Simulation summary

When the tetragonal TeO$_2$ (110)/cubic GaP (111)B interface is calculated with r2SCAN+rVV10 with HSE06 band edges, the E$_v$(TeO$_2$) - E$_v$(GaP) is -2.20 eV and the E$_c$(TeO$_2$) - E$_c$(GaP) is -0.28 eV.

When the hexagonal WSe$_2$ (0001)/tetragonal CuInSe$_2$ (101) interface is calculated with r2SCAN+rVV10 with HSE06 band edges, the E$_v$(WSe$_2$) - E$_v$(CuInSe$_2$) is 0.50 eV and the E$_c$(WSe$_2$) - E$_c$(CuInSe$_2$) is 1.18 eV.

When the rhombohedral InF$_3$ (10-11)/chalcopyrite CuBS$_2$ (101) interface is calculated with r2SCAN+rVV10 with HSE06 band edges, the E$_v$(InF$_3$) - E$_v$(CuBS$_2$) is -5.32 eV and the E$_c$(InF$_3$) - E$_c$(CuBS$_2$) is -1.62 eV.

When I-42d AgGaTe2(101) on P-4m2 AlGaAs2(100) [zincblende (110)] is calculated with r2SCAN+rVV10 with HSE06 band edges, the E$_v$(AgGaTe$_2$) - E$_v$(AlGaAs$_2$) is 0.20 eV and the E$_c$(AgGaTe$_2$) - E$_c$(AlGaAs$_2$) is -0.49 eV.

We ran r2SCAN+rVV10 with HSE06 band edges on the SiO$_2$ (100) (P4$_1$2$_1$2)/cubic GaP (110) interface and found that its E$_v$(SiO$_2$) - E$_v$(GaP) is -3.02 eV and its E$_c$(SiO$_2$) - E$_c$(GaP) is 2.32 eV.

When the monoclinic Pb$_2$O$_3$ (10-1)/spinel ZnCr$_2$O$_4$ (110) interface is calculated with r2SCAN+rVV10 with HSE06 band edges, the E$_v$(Pb$_2$O$_3$) - E$_v$(ZnCr$_2$O$_4$) is -0.16 eV and the E$_c$(Pb$_2$O$_3$) - E$_c$(ZnCr$_2$O$_4$) is -2.43 eV.

When the tetragonal GeO$_2$ (100)/γ-Sr$_2$GeSe$_4$ (010) interface is calculated with r2SCAN+rVV10 with HSE06 band edges, the E$_v$(GeO$_2$) - E$_v$(Sr$_2$GeSe$_4$) is -2.42 eV and the E$_c$(GeO$_2$) - E$_c$(Sr$_2$GeSe$_4$) is -1.30 eV.

When Fd-3m Ca2Nb2O7(110) on P21/m HfSe3(001) is calculated with r2SCAN+rVV10 with HSE06 band edges, the E$_v$(Ca$_2$Nb$_2$O$_7$) - E$_v$(HfSe$_3$) is -0.22 eV and the E$_c$(Ca$_2$Nb$_2$O$_7$) - E$_c$(HfSe$_3$) is 1.88 eV.

We ran r2SCAN+rVV10 with HSE06 band edges on P-31m CaSb2O6(10-11) on P63/mmc InSe(0001) and found that its E$_v$(CaSb$_2$O$_6$) - E$_v$(InSe) is -2.80 eV and its E$_c$(CaSb$_2$O$_6$) - E$_c$(InSe) is 0.89 eV.

When the rhombohedral SrCeN$_2$ (10-14)/cubic C (100) interface is calculated with r2SCAN+rVV10 with HSE06 band edges, the E$_v$(SrCeN$_2$) - E$_v$(C) is 0.93 eV and the E$_c$(SrCeN$_2$) - E$_c$(C) is -2.40 eV.

When the tetragonal InGaP$_2$ (001) [zincblende (100)]/cubic ZnSe (100) interface, coincidence cell 2 is calculated with r2SCAN+rVV10 with HSE06 band edges (remark: not checked against measurements), the E$_v$(InGaP$_2$) - E$_v$(ZnSe) is 0.14 eV and the E$_c$(InGaP$_2$) - E$_c$(ZnSe) is -0.42 eV.

We ran r2SCAN+rVV10 with HSE06 band edges on Fdd2 Au2O3(010) on Pbca PdS2(001) and found that its E$_v$(Au$_2$O$_3$) - E$_v$(PdS$_2$) is -0.64 eV and its E$_c$(Au$_2$O$_3$) - E$_c$(PdS$_2$) is 0.96 eV.